formula & space group & case & experimental value & theory & result \\
\hline
C11b HfPd$_2$ & - & - & - & GGA-PBE & D(E) averaged from about 0.2 eV below to about 0.2 eV above E$_F$ 0.618 states/eV per atom \\
TiAl & Pmmm & - & - & GGA-PBEsol & D(E) averaged from about 0.2 eV below to about 0.2 eV above E$_F$ 0.959 states/eV per atom \\
(100)-oriented Ag1 Cu1 In4 surface & No. 97 & 13.5 Å film & - & revPBE & D(E) averaged from about 0.2 eV below to about 0.2 eV above E$_F$ 0.403 states/eV per atom \\
calcium monosilicide & - & slab model of the (001) surface, about 8 Å thick, with La for the outermost Ca & - & GGA-PBE & D(E) averaged from about 0.2 eV below to about 0.2 eV above E$_F$ 0.443 states/eV per atom \\
(10$\bar{1}$0)-oriented hafnium mononitride surface & No. 194 & 8.1 Å film & - & GGA-PBEsol & D(E) averaged from about 0.2 eV below to about 0.2 eV above E$_F$ 0.345 states/eV per atom \\
hexagonal gallium(II) telluride & - & - & - & DFT-LDA & D(E) averaged from about 0.2 eV below to about 0.2 eV above E$_F$ 0.018 states/eV per atom \\
NbWCN & Cm & (010) surface, 5.8 Å film & - & DFT-LDA & D(E) averaged from about 0.2 eV below to about 0.2 eV above E$_F$ 0.650 states/eV per atom \\
S2 Se2 Sn1 Zr1 & No. 6 & - & - & PBE+D3(BJ) & D(E) averaged from about 0.2 eV below to about 0.2 eV above E$_F$ 0.170 states/eV per atom \\
TaWN2 & P-6m2 & (11-20) surface, 8.7 Å film & - & GGA-PBEsol & D(E) averaged from about 0.2 eV below to about 0.2 eV above E$_F$ 0.357 states/eV per atom \\
(010)-oriented Si6 V1 W2 surface & No. 12 & 4.5 Å film & - & GGA-PBE & D(E) averaged from about 0.2 eV below to about 0.2 eV above E$_F$ 0.663 states/eV per atom \\
B2 iron rhodium & - & - & ordered moment 3.2 μB (CsCl type, for Fe, antiferromagnetic phase, neutron diffraction) & GGA-PBEsol & D(E) averaged from about 0.2 eV below to about 0.2 eV above E$_F$ 1.010 states/eV per atom; Fermi-surface average of v$_F$ 3.033 10⁵ m/s; degree of spin polarisation around E$_F$ -75.43 %; largest local magnetic moment (spin contribution) 3.104 μ_B \\
(111)-oriented AuCu3-type LaTl$_3$ surface & - & 5.5 Å film & - & GGA-PBEsol & D(E) averaged from about 0.2 eV below to about 0.2 eV above E$_F$ 0.667 states/eV per atom \\
(100)-oriented lutetium nickel borocarbide surface & No. 139 & 6.9 Å film & - & PW91 & D(E) averaged from about 0.2 eV below to about 0.2 eV above E$_F$ 0.504 states/eV per atom \\
Mg2ZnSi2 & P2/c & (001) surface, 16.7 Å film & - & GGA-PBE & D(E) averaged from about 0.2 eV below to about 0.2 eV above E$_F$ 0.202 states/eV per atom \\
hcp copper & - & - & - & MS2 & D(E) averaged from about 0.2 eV below to about 0.2 eV above E$_F$ 0.327 states/eV per atom; Fermi-surface average of v$_F$ 9.551 10⁵ m/s \\
SrGaAl & P-6m2 & (11-20) surface, 6.6 Å film & - & GGA-PBEsol & D(E) averaged from about 0.2 eV below to about 0.2 eV above E$_F$ 1.048 states/eV per atom \\